Simulation summary

When Ba2SnTiO6 in P4/mmm (+4.5% biaxial strain in the (001) plane, other dimensions held) is calculated with DFT (PBE) (remark: doubtful), the longest distance from Ti to its first shell of neighbours is 2.082 Å.

We ran DFT (PBEsol) on Ti3Mo3Al4 in Amm2 and found that its longest distance from Ti to its first shell of neighbours is 3.345 Å.

When monoclinic Hf2O8TiZr in Cm (ε_[001] = -1.5%, uniaxial) is calculated with DFT (PBEsol), the longest distance from Ti to its first shell of neighbours is 2.028 Å and the mean transverse strain is 0.556 %.

When orthorhombic O8Ti3V in Cmmm is calculated with DFT (PBEsol), the longest distance from Ti to its first shell of neighbours is 1.983 Å.

When orthorhombic PtSiTi in Pnma (+1% (001) biaxial strain) is calculated with DFT (PBEsol), the longest distance from Ti to its first shell of neighbours is 3.361 Å and the strain normal to the (001) plane is -0.713 %.

When Ba3HfTi2O9 in Amm2 (+2.4% uniaxial strain along [001]) is calculated with r2SCAN meta-GGA, the longest distance from Ti to its first shell of neighbours is 1.971 Å and the mean transverse strain is -0.381 %.

We ran DFT (PBE) on orthorhombic Hf2Si8TiW in C222 and found that its longest distance from Ti to its first shell of neighbours is 2.885 Å.

We ran DFT (PBEsol) on monoclinic Si4Ti3V in Pm (at 15 gigapascals) and found that its longest distance from Ti to its first shell of neighbours is 2.657 Å and its change in volume is -7.599 %.

When monoclinic CN3Ti8 in P2/m (at 3 gigapascals) is calculated with r2SCAN meta-GGA, the longest distance from Ti to its first shell of neighbours is 2.090 Å and the change in volume is -1.389 %.

When TiTaMo4 in P2/m (-0.75% biaxial strain in the (001) plane) is calculated with r2SCAN meta-GGA, the longest distance from Ti to its first shell of neighbours is 3.148 Å and the strain normal to the (001) plane is 0.802 %.

We ran DFT (PBE) on ZrTi2Zn2Sn2 in Fmmm (-2% biaxial strain in the (010) plane) and found that its longest distance from Ti to its first shell of neighbours is 2.843 Å and its strain normal to the (010) plane is 0.930 %.

When orthorhombic KLaO6Ti2 in Amm2 is calculated with DFT (PBEsol), the longest distance from Ti to its first shell of neighbours is 1.999 Å.

When TiVGeSi3 in C2 (-3.6% uniaxial strain along [100]) is calculated with DFT (PBE), the longest distance from Ti to its first shell of neighbours is 2.828 Å and the mean transverse strain is 0.644 %.

We ran DFT (PBEsol) on Pb3ZrTi2O9 in Pmm2 and found that its longest distance from Ti to its first shell of neighbours is 2.014 Å.

We ran DFT (PBEsol) on tetragonal BaTiO3 in P4mm (remark: doubtful) and found that its longest distance from Ti to its first shell of neighbours is 2.186 Å.

When orthorhombic HfO8Ti3 in C222 (+4.5% (010) biaxial strain) is calculated with DFT (PBEsol), the longest distance from Ti to its first shell of neighbours is 2.040 Å and the strain normal to the (010) plane is -5.386 %.

We ran DFT (PBEsol) on orthorhombic SiTi in Cmmm and found that its longest distance from Ti to its first shell of neighbours is 2.801 Å.

When orthorhombic Ba3O7Ti2 in Fmm2 (+1% (001) biaxial strain) is calculated with DFT (PBEsol), the longest distance from Ti to its first shell of neighbours is 2.096 Å and the strain normal to the (001) plane is -0.440 %.

We ran DFT (PBE) on orthorhombic O4TiZr in Cmmm (+0.8% (100) biaxial strain) and found that its longest distance from Ti to its first shell of neighbours is 2.026 Å and its strain normal to the (100) plane is -0.372 %.

We ran DFT (PBEsol) on ZrTiSiGe in Pm (-0.8% uniaxial strain along [010]) and found that its longest distance from Ti to its first shell of neighbours is 2.913 Å and its mean transverse strain is 0.252 %.

We ran DFT (PBEsol) on orthorhombic Ba2O6TiZr in Pmm2 and found that its longest distance from Ti to its first shell of neighbours is 2.057 Å.

When monoclinic Nb2O8TiW in Pm (+0.8% (001) biaxial strain) is calculated with r2SCAN meta-GGA, the longest distance from Ti to its first shell of neighbours is 2.015 Å and the strain normal to the (001) plane is -1.030 %.

When orthorhombic Ni2RuSi8Ti in Cmmm (at 8 gigapascals) is calculated with DFT (PBEsol), the longest distance from Ti to its first shell of neighbours is 2.521 Å and the change in volume is -4.476 %.

When orthorhombic CaTiO3 in Pnma is calculated with r2SCAN meta-GGA, the longest distance from Ti to its first shell of neighbours is 1.966 Å.

We ran DFT (PBE) on orthorhombic O6PbSrTi2 in Pmm2 (at 16 gigapascals) and found that its longest distance from Ti to its first shell of neighbours is 1.941 Å and its change in volume is -17.52 %.

When orthorhombic Ir2Ti3W3 in Pmm2 (-1.2% (001) biaxial strain) is calculated with r2SCAN meta-GGA, the longest distance from Ti to its first shell of neighbours is 3.062 Å and the strain normal to the (001) plane is 0.721 %.

When monoclinic C3HfTi2 in C2/m (ε_[100] = -2%, uniaxial) is calculated with DFT (PBE), the longest distance from Ti to its first shell of neighbours is 2.247 Å and the mean transverse strain is 0.469 %.

We ran DFT (PBEsol) on orthorhombic La2O7TiZr in Cmc21 and found that its longest distance from Ti to its first shell of neighbours is 2.223 Å.

When Hf2TiMoC4 in C2/m (-1% uniaxial strain along [010]) is calculated with r2SCAN meta-GGA, the longest distance from Ti to its first shell of neighbours is 2.212 Å and the mean transverse strain is 0.212 %.

When orthorhombic C4Ti2VZr in Pmmm is calculated with DFT (PBE), the longest distance from Ti to its first shell of neighbours is 2.226 Å.

We ran DFT (PBEsol) on monoclinic Nb2ReTi in P2/m (+2.4% (001) biaxial strain) and found that its longest distance from Ti to its first shell of neighbours is 3.213 Å and its strain normal to the (001) plane is -2.146 %.

When HfZr3Ti2N6 in Cm (-1% biaxial strain in the (001) plane) is calculated with DFT (PBEsol), the longest distance from Ti to its first shell of neighbours is 2.246 Å and the strain normal to the (001) plane is 0.668 %.